First-principles data

Crystal  Symmetry  Case  Theory  Remark  Result
InP (indium phosphide)  F-43m, cubic  ordered Ge-for-In substitution (1 per 8 In sites), cell formula In7GeP8, SG F-43m, charge 0, shear plane (111), shear direction [11-2], other σij = 0  r2SCAN  -  strain normal to the shear plane at 1.4% shear strain 0.0 %; strain normal to the shear plane at 3.5% shear strain 0.0 %; strain normal to the shear plane at 7% shear strain 0.1 %; strain normal to the shear plane at 10.5% shear strain 0.3 %; strain normal to the shear plane at 14% shear strain 0.4 %; strain normal to the shear plane at 17.5% shear strain 0.3 %
the reaction OH* → H* + O* on Al/Ru-terminated RuAl(110)  -  -  RPBE//rev-vdW-DF2  not checked against measurements  reaction energy for separately adsorbed reactants and products -0.53 eV
MoCp(CO)2(NO) adsorbed on Mo(110) precovered with 9.1 CO per nm²  -  1.75 nm² cell  rev-vdW-DF2  an adsorbed state may be short-lived  longest C-O bond length in the adsorbate 1.33 angstrom; Mo–N bond length in the adsorbate 1.99 angstrom; N–O bond length in the adsorbate 1.44 angstrom
gas-phase dissociative ionization e⁻ + SiBr(OMe)3 → SiBr(OMe)2 + OCH3⁺ (rearranged) + 2 e⁻  -  -  CCSD(T)//ωB97X-D3(BJ)  not checked against measurements  thermochemical threshold Eth(0 K) 12.43 eV